DFT results

TM gives orthorhombic AgAlS$_2$ (space group #33) (remark: doubtful: it includes the strain energy of another functional's geometry) a formation enthalpy of -0.7 eV per atom.
PET-OMAD-S (machine-learned potential) gives InGa3Sb2As2 (space group P3m1) a formation enthalpy of -0.1 eV per atom.